Fe4/Ru(0001), most stable isomer lying flat on the surface by r2SCAN+rVV10 (remark: the program warned about an electronic state; its magnetic state differs between methods) => shortest Fe-Fe bond length in the cluster 2.60 Å, minimum distance to surface Ru atoms 2.43 Å, net Bader charge of the cluster 1.17 e, μ_spin(cluster), Hirshfeld 13.3 μ_B, adhesion energy relative to the free cluster frozen in its supported geometry (positive = bound) 12.40 eV
Fe_4 on clean TiN(100), most stable isomer lying flat on the surface by r2SCAN+rVV10 (remark: its magnetic state differs between methods) => shortest Fe-Fe bond length in the cluster 2.38 Å, minimum distance to surface N atoms 1.92 Å, net Bader charge of the cluster 0.21 e, μ_spin(cluster), Hirshfeld 13.2 μ_B, adhesion energy relative to the free cluster frozen in its supported geometry (positive = bound) 7.12 eV